- GaSe, sheet: PBE+D3(BJ) electron affinity 4.0 eV
- Ba2SnGeSe4, sheet, on the lattice of Ba2SnGeS4: DFT (LDA) (remark: doubtful) electron affinity 2.9 eV
- GeSSe, 2D sheet: DFT-PBE (remark: doubtful) electron affinity 5.5 eV
- hafnium dioxide (HfO2), 2D sheet: DFT-PBEsol electron affinity 3.4 eV
- PtSe4Sn, 2D sheet: PW91 electron affinity 4.5 eV
- MnBiSbTe4, sheet: MS2 electron affinity 4.1 eV
- S6TiZr2, 2D sheet, uniaxial strain of +1.2% in the sheet plane, transverse to the shortest primitive vector: DFT-PBEsol electron affinity 5.6 eV
- ordered W0.5Mo0.5S2, 2D sheet: DFT-HSE06 electron affinity 3.9 eV
- As2Se3, sheet, -0.8% uniaxial strain along a shortest lattice vector: DFT-PBE electron affinity 3.4 eV
- tungsten telluride (WTe2), 2D sheet: DFT-PBE electron affinity 3.6 eV
- ordered SnS0.5Se0.5, 2D sheet: DFT-PBEsol (remark: doubtful: the k-points may have missed a band edge, or a crossing of bands) electron affinity 3.2 eV
- ordered W0.5Mo0.5Se2, 2D sheet: WC electron affinity 3.8 eV
- S4SnTi, 2D sheet, ε_biax = +1.2% in plane: DFT-r2SCAN electron affinity 6.4 eV
- aluminum trichloride (AlCl3), 2D sheet, ε_biax = +1% in plane: DFT-r2SCAN electron affinity 2.0 eV
- ordered Sn0.5Ge0.5SSe, 2D sheet: DFT-r2SCAN (remark: doubtful) electron affinity 5.8 eV
- C2SbV, 2D sheet, ε_biax = +1.2% in plane: DFT-PBEsol (remark: doubtful) electron affinity 5.3 eV